Task: estimate the r2SCAN+rVV10 result for the reaction Si-H* + GaEt3 → Si-Et* + GaHEt2 (ligand's swap with surface hydrogen) on Si(100)-(2×1), with one H on each dimer atom (1.18 nm² cell) (remark: so low a frequency is only rough).
Answer: lower bound on the transition state's imaginary frequency 173 cm-1

Task: estimate the PBEsol on r2SCAN geometries result for Bi on Nb's site in NbN (P-6m2) (remark: not checked against measurements).
Answer: solution energy (against bulk Bi and bulk Nb) 6.55 eV

Q: What does PBEsol give for Zr randomly substituted for Al in nickel monoaluminide (Pm$\bar{3}$m) (6.1 per 100 lattice sites, or 12% of the Al sites)?
A: The root-mean-square displacement of the atoms from their lattice sites is 0.09 Å and the largest principal strain against the perfect crystal at equal volume (in any cell, uncertain by up to 2 points) is 0.6 %.

Q: What does r2SCAN+rVV10 give for an O atom (in Br2HOTi; bonded to H and Ti, and to Ti of the surface) of the adsorbed product of the step O-TiBr3* + H2O → O-TiBr2(OH)* + HBr (earlier: TiBr4 binds at O-H and loses Br as HBr) on (001)-oriented anatase TiO$_{2}$ after surface hydroxylation (4.7 × 10¹⁴ terminal OH groups/cm²) (coverage 0.78 per nm²) (remark: the real surface's full reconstruction is left out; the product may have lower forms)?
A: The bond length O-H is 0.96 Å, the bond length O-Ti is 2.03 Å, the bond length O-Ti (to the surface) is 1.96 Å and the height above the adsorbate-free surface's top heavy atom is 0.4 Å.

Q: What does HSE06 give for C on Si's site near the interface of SiO2 on the polar faces of 4H-SiC (2.3 Å into the amorphous SiO2 from interface 2, the C face, (000-1), of 4H-SiC against SiO2, at a site bonded to 4 O) (remark: one site in one model; a metastable level; includes a wider rearrangement of the stack; involves a charge that breaks a bond of the interface's own; not converged with the cell's size; this method missed its lab check; includes rebonding)?
A: The mass-weighted displacement ΔQ between the charge states (0/-1) is 22.0 amu^½ Å.

Q: What does r2SCAN+rVV10 give for an m-Hf$_{0.5}$Zr$_{0.5}$O$_{2}$ ($\bar{1}$11) slab in vacuum (P21/c, 6 cation layers) (Hf and Zr in alternate planes, with 2 H2O taken up on each face, doped with 1 La for Hf and 1 interstitial H per 44 Å² cell, dopants in the outermost cation layer at the face with the higher vacuum level before doping) (remark: not checked against measurements; sensitive to the arrangement of H; the k-mesh can miss a band edge)?
A: The ionisation energy (face with the higher vacuum level before doping) is 6.38 eV, the ionisation energy (face with the lower vacuum level before doping) is 6.55 eV, the electron affinity (face with the higher vacuum level before doping) is 2.05 eV, the electron affinity (face with the lower vacuum level before doping) is 2.23 eV and the calculated band gap (counting any surface states) is 4.32 eV.

Task: estimate the r²SCAN result for a $\mathrm{As_{Si}}$-$\mathrm{Ga_{Si}}$ pair in alpha-quartz silica (P3$_{2}$21) (in its lowest form at each charge) (remark: the pair may not be bound; its two charges lie on unlike sites or axes; not checked against measurements).
Answer: transition level above valence band (0/-2) 4.52 eV, pressure coefficient of the transition level's height above the valence band (0/-2) 60 meV/GPa and pressure coefficient of the transition level's depth below the conduction band (0/-2) 33 meV/GPa

Task: estimate the RPBE//r2SCAN+rVV10 result for the reaction SnH2* → SnH* + H* (decomposition of an adsorbed fragment; the group's H moves to a surface Ge atom that is bonded to its site) bridging neighbouring atoms of two dimers in one row (Ge and Ge) on otherwise clean Si(001)-2×1 with a top layer of Ge (2.36 nm² cell) (remark: not checked against measurements; the reference surface relaxed to a lower form).
Answer: reaction energy -0.27 eV and reaction energy (to the product, at the best site found) -0.59 eV

Q: What does rev-vdW-DF2 give for the loss of one ligand from Ir(acac)2* to give Ir(acac)* + acac* on Ir(100) (acac: acetylacetonate) (remark: this method puts whole depositions too far uphill)?
A: The reaction energy (each species adsorbed separately) is -0.37 eV.

Task: estimate the r2SCAN+rVV10 result for the reaction Si-Si + HCl → Si-Cl + H-Si of one molecule with one Si-Si bond in a-SiOₓ (x = 1.5, Si$_{44}$O$_{66}$ model) (at one 2.3 Å bond picked for a low transition state, with the attacked Si bonded to 2 O and 2 Si, and the leaving Si to 3 O and 1 Si at angles of 107°, 108° and 116° to the bond) (remark: this method missed its lab check on reaction energies; the glass is a bond-switching model).
Answer: free energy of reaction (each gas at 1 bar, 25 °C) 0.28 eV, free energy of reaction (each gas at 1 bar, 400 °C) 0.88 eV and free energy of reaction (each gas at 1 bar, 900 °C) 1.64 eV

Task: estimate the r²SCAN result for an O atom (bonded to 1 Ga and 3 Zn at 1.87 to 2.13 Å) in amorphous 2:1:3 indium-gallium-zinc oxide (defect-free, quenched sample 5) (remark: such values missed their lab check; a learned potential made the glass).
Answer: quadrupole coupling C_Q of ¹⁷O -3.09 MHz and field-gradient asymmetry η 0.51

Task: estimate the rev-vdW-DF2 result for an ordered monolayer of the sulfonic acid C18H38O3S (R-SO3H → RSO3* + ½ H2, R = octadecyl) on bare Al(111) (4.84 molecules per nm², 1 per cell) (remark: this kind of calculation missed its lab check).
Answer: monolayer thickness (from the uncoated surface's top atom to the molecules', not counting H) 21.8 Å

Task: estimate the RPBE result for diffusion of the Ti self-interstitial along the coincidence interface of C54 TiSi2(001) with Ru(0001) (matched at 1:3 surface cells, rotated by 29.9°, Ru strained by 2% and 1.4%, with a the shortest axis and c the longest) (remark: the same calculation in r2SCAN missed its lab check; an idealized interface; metastable, as the host can rebuild around the defect; the defect's lowest form includes an antisite, and might come apart).
Answer: segregation energy from the same defect in bulk TiSi2 (negative if bound) -0.33 eV

Task: estimate the r²SCAN result for an O atom (bonded to 2 In and 1 Ga; 2.46 Å from the defect) at interstitial H (charge +1; as a hydroxyl; nearest metals In at 2.5 Å, In at 2.6 Å, In at 2.8 Å, In at 2.9 Å and Ga at 3.1 Å) in amorphous 2:3:1 indium-gallium-zinc oxide (remark: such values missed their lab check; a learned potential made the glass).
Answer: quadrupole coupling C_Q of ¹⁷O 5.67 MHz and field-gradient asymmetry η 0.65

Task: estimate the DD-PBE0 on r2SCAN geometries result for Mn_i in amorphous Al$_{2}$O$_{3}$ (charge +2, Fermi level at mid-gap, mean over cells' lowest sites) (remark: not checked against measurements; a learned potential made the glass; the glass settled further in some cells).
Answer: solution energy (against a free Mn atom) -4.04 eV

Q: What does r²SCAN give for a Zn atom (bonded to 4 O; 3.71 Å from the defect) at an O vacancy with one H 2.8 Å away (charge -1; as H on metal; the missing O was bonded to 4 In; the metals nearest to the vacant site are In at 1.7 Å, In at 2.0 Å, In at 2.2 Å, In at 2.4 Å and Ga at 3.4 Å) in amorphous 3:2:1 indium-gallium-zinc oxide (remark: such values missed their lab check; a learned potential made the glass; it may ionize in a larger cell; metals trap two of the electrons, and in HSE06 such forms are almost never as stable as charge +1; the sign means little, as η is near 1)?
A: The quadrupole coupling C_Q of ⁶⁷Zn is -21.7 MHz and the field-gradient asymmetry η is 0.98.